Computed values

MnFeBO4 in Pnma, No. 62; r2SCAN+U; D_calc: 4.46 g cm⁻³; formation energy with respect to competing phases: 26 meV per atom
Mo2O5 in C2/c; r2SCAN+rVV10; D_calc: 5.65 g cm⁻³; cohesive energy: 5.86 eV per atom; DOS(EF): 0.337 per eV per atom
Mn3TiO6 in P31m, No. 157; r2SCAN+U; D_calc: 4.81 g cm⁻³; formation energy with respect to competing phases: 97 meV per atom
Sn3Sb2Te6 in Cmcm, No. 63; r2SCAN+rVV10; D_calc: 6.30 g cm⁻³; formation energy with respect to competing phases: 35 meV per atom; cohesive energy: 2.97 eV per atom; DOS(EF): 0.01 per eV per atom
Hf2TiO5 in Pnma; r2SCAN+U; D_calc: 7.77 g cm⁻³; formation energy with respect to competing phases: 108 meV per atom
Li2IrSe6 in P21/m, No. 11, nonmagnetic calculation; DFT-r2SCAN; D_calc: 5.30 g cm⁻³; cohesive energy: 3.40 eV per atom
InTi3N5 in P63/mmc; DFT-r2SCAN; D_calc: 4.49 g cm⁻³; formation energy with respect to competing phases: 393 meV per atom; cohesive energy: 5.44 eV per atom; DOS(EF): 0.11 per eV per atom
YFeC in P42/mmc, No. 131; DFT-r2SCAN; D_calc: 5.43 g cm⁻³; formation energy with respect to competing phases: 29 meV per atom; cohesive energy: 5.75 eV per atom; DOS(EF): 0.11 per eV per atom
Na4CdOF4 in P4/nmm; DFT-r2SCAN; D_calc: 4.00 g cm⁻³; formation energy with respect to competing phases: 16 meV per atom; cohesive energy: 3.77 eV per atom
Cr2Be in I4/mcm, No. 140; DFT-r2SCAN; D_calc: 5.26 g cm⁻³; formation energy with respect to competing phases: 276 meV per atom; cohesive energy: 3.45 eV per atom; DOS(EF): 0.36 per eV per atom
Mg5N2Te2 in P4/mmm, No. 123; r2SCAN+rVV10; D_calc: 4.20 g cm⁻³; cohesive energy: 3.52 eV per atom
Mn2CuBe7Al2 in R-3m; DFT-r2SCAN; D_calc: 4.05 g cm⁻³; formation energy with respect to competing phases: 14 meV per atom; cohesive energy: 3.86 eV per atom; DOS(EF): 0.30 per eV per atom
AgMo6Te6 in C2/m, No. 12; r2SCAN+rVV10; D_calc: 7.38 g cm⁻³; formation energy with respect to competing phases: -8 meV per atom; cohesive energy: 4.41 eV per atom; DOS(EF): 0.28 per eV per atom
Ti5W3In2 in P4/mmm, No. 123; DFT-r2SCAN; D_calc: 9.76 g cm⁻³; formation energy with respect to competing phases: 53 meV per atom; cohesive energy: 5.35 eV per atom; DOS(EF): 0.63 per eV per atom
VCo3Pd2 in P-62m, No. 189; DFT-r2SCAN; D_calc: 9.55 g cm⁻³; formation energy with respect to competing phases: 153 meV per atom; cohesive energy: 4.51 eV per atom; DOS(EF): 0.44 per eV per atom
MoGa2B in P-1, No. 2; DFT-r2SCAN; D_calc: 7.47 g cm⁻³; formation energy with respect to competing phases: 157 meV per atom; cohesive energy: 4.50 eV per atom; DOS(EF): 0.29 per eV per atom
Ru2VO6 in C2/m; r2SCAN+U; D_calc: 6.46 g cm⁻³; formation energy with respect to competing phases: 75 meV per atom; DOS(EF): 0.25 per eV per atom
Y3Ni3Fe2O12 in Ia-3d, No. 230; r2SCAN+U; D_calc: 5.32 g cm⁻³; formation energy with respect to competing phases: 78 meV per atom
NiGe3 in P-3m1, No. 164; DFT-r2SCAN; D_calc: 6.53 g cm⁻³; formation energy with respect to competing phases: 58 meV per atom; cohesive energy: 4.15 eV per atom; DOS(EF): 0.25 per eV per atom
Zn2TiMoN4 in P63mc, No. 186; DFT-r2SCAN; D_calc: 6.53 g cm⁻³; formation energy with respect to competing phases: 85 meV per atom; cohesive energy: 4.75 eV per atom
Zr3CoZn in I4mm, No. 107; DFT-r2SCAN; D_calc: 7.06 g cm⁻³; formation energy with respect to competing phases: 23 meV per atom; cohesive energy: 4.89 eV per atom; DOS(EF): 0.60 per eV per atom
Li2NiSi2 in P-3m1, No. 164; DFT-PBEsol; D_calc: 3.02 g cm⁻³; formation energy with respect to competing phases: 63 meV per atom; DOS(EF): 0.17 per eV per atom
Ti2VMoB8 in R3m, No. 160; DFT-r2SCAN; D_calc: 5.29 g cm⁻³; formation energy with respect to competing phases: 27 meV per atom; cohesive energy: 6.60 eV per atom; DOS(EF): 0.22 per eV per atom
BiCrBPTe6 in P1; r2SCAN+rVV10; D_calc: 6.07 g cm⁻³; formation energy with respect to competing phases: 101 meV per atom; cohesive energy: 3.30 eV per atom
Mg4TaN4 in P21/c, No. 14; DFT-r2SCAN; D_calc: 5.13 g cm⁻³; formation energy with respect to competing phases: 64 meV per atom; cohesive energy: 4.85 eV per atom; DOS(EF): 0.08 per eV per atom
Mn5PtAs2 in Pmm2, No. 25; r2SCAN+rVV10; D_calc: 8.39 g cm⁻³; formation energy with respect to competing phases: 35 meV per atom; cohesive energy: 4.13 eV per atom; DOS(EF): 0.37 per eV per atom
Ca2SCl2 in R-3m, No. 166; r2SCAN+rVV10; D_calc: 2.38 g cm⁻³; formation energy with respect to competing phases: 21 meV per atom; cohesive energy: 4.68 eV per atom
Sr4SiSe2 in P21/m, No. 11; DFT-r2SCAN; D_calc: 3.93 g cm⁻³; formation energy with respect to competing phases: 66 meV per atom; cohesive energy: 3.91 eV per atom; DOS(EF): 0.08 per eV per atom
CaLuAgTe3 in Pnma, No. 62; r2SCAN+rVV10; D_calc: 6.80 g cm⁻³; formation energy with respect to competing phases: 3 meV per atom; cohesive energy: 4.22 eV per atom
MgAuO2(NO3) in P-1, no spin; r2SCAN+rVV10; D_calc: 4.79 g cm⁻³; cohesive energy: 4.01 eV per atom
SnS3 in P21/m, No. 11; r2SCAN+rVV10; D_calc: 3.57 g cm⁻³; formation energy with respect to competing phases: 31 meV per atom; cohesive energy: 3.53 eV per atom
Lu8O11 in P212121, No. 19, nonmagnetic calculation; DFT-r2SCAN; D_calc: 9.40 g cm⁻³; cohesive energy: 7.16 eV per atom